First-principles data

LDA gives CuAlCl4 in #82 an E_f of -1.35 eV per atom.
BLYP predicts that TaW2 in #67 (remark: doubtful: it includes the strain energy of another functional's geometry) has an E_f of 0.00 eV per atom.
MACE-MPA-0 (machine-learned potential) predicts that ScNbAl4 in #216 has an E_f of -0.40 eV per atom.
rev-vdW-DF2 gives Sr2In in I4/mmm an E_f of -0.33 eV per atom.
PET-OMat-S (machine-learned potential) predicts that Sn5S4Te in #166 has an E_f of -0.39 eV per atom.
LDA predicts that K2Pt3Se4 in #69 (remark: doubtful: it relaxed to a cell whose proportions differ from the given one's by over 8%) has an E_f of -0.63 eV per atom.
OFR2 gives BaAuZn2 in #166 (remark: doubtful: it includes the strain energy of another functional's geometry) an E_f of -0.39 eV per atom.
SevenNet-l3i5 (machine-learned potential) gives Hf3ZrCN3 in #221 an E_f of -1.63 eV per atom.
r2SCAN+rVV10 predicts that Sn3GeSe8 in #10 has an E_f of -0.36 eV per atom.
HSE06 predicts that Y2CrN in #166 has an E_f of -0.68 eV per atom.
vdW-DF2 gives In5Al2As4Sb3 in R3m (remark: doubtful: it includes the strain energy of another functional's geometry) an E_f of -0.17 eV per atom.
PBEsol predicts that KAuO2 in #63 has an E_f of -0.85 eV per atom.